Calculated properties

| Formula | Symmetry | Theory | Remark | Net moment [μB per atom] |
|---|---|---|---|---|
| Al3La4BaSi7 | No. 187 | DFT (r2SCAN) | - | 0.0 |
| Cd2O3 | No. 14 | DFT (r2SCAN) | - | 0.0 |
| NaInSiO3 | Cc | DFT (r2SCAN) | - | 0.0 |
| Rh7In3 | C2/m | DFT (r2SCAN) | - | 0.0 |
| NbTi4N5 | No. 87 | DFT (r2SCAN) | - | 0.0 |
| HfPrO3F | No. 227 | DFT (r2SCAN) | 4f moments left out | 0.0 |
| Cu2Co2Te5Se | Pmmn | DFT (r2SCAN) | the magnetic order is undecided | 0.1 |
| Co2LaNaO5 | No. 62 | r2SCAN+U | - | 0.0 |
| GaAgBa2O4 | No. 123 | DFT (r2SCAN) | - | 0.0 |
| PtLaSb | No. 216 | DFT (r2SCAN) | - | 0.0 |
| MgPdAl6V8O32 | R3 | r2SCAN+rVV10 | - | 0.0 |
| Rb3VOSe3 | Pnma | r2SCAN+rVV10 | - | 0.0 |
| stishovite (SiO2) | - | DFT (r2SCAN) | - | 0.0 |
| Al5Ag2Ti | No. 129 | DFT (r2SCAN) | - | 0.0 |
| BaW24Al4B24As2 | P-42m | DFT (r2SCAN) | - | 0.0 |
| KSc3O5 | Pnma | r2SCAN+rVV10 | - | 0.0 |
| In7CdAg8Te8S7I | No. 1 | HSEsol | - | 0.0 |
| Ga2InSe3 | No. 162 | vdW-DF3-opt2 | - | 0.0 |
| Fe3Ni | Cmmm | DFT (r2SCAN) | - | 2.2 |
| NiAs-type IrTe | - | DFT (r2SCAN) | - | 0.0 |
| SnTi2N | No. 194 | DFT (r2SCAN) | - | 0.0 |
| Sn2P2Se6 | No. 148 | HSE06+D3 | - | 0.0 |
| Co5Ni3B4 | Amm2 | DFT (r2SCAN) | - | 0.0 |
| PtLu2Si3 | No. 191 | DFT (r2SCAN) | - | 0.0 |
| GaBe2Ge2N5 | No. 4 | DFT (r2SCAN) | - | 0.0 |
| GaTa5Si3 | No. 62 | DFT (r2SCAN) | - | 0.0 |
| Cu2Zr4NaSi4P2Se2Cl | No. 139 | r2SCAN+rVV10 | - | 0.0 |
| Na8Ti8S31 | P1 | r2SCAN+rVV10 | - | 0.0 |
| W2Fe2O9 | No. 65 | DFT (r2SCAN) | - | 0.0 |
| VAl2O4 | No. 74 | DFT (r2SCAN) | - | 0.0 |
| Ba21OSe6S8F12 | No. 157 | DFT (r2SCAN) | - | 0.0 |
| Cu17S8 | P2 | DFT (r2SCAN) | - | 0.0 |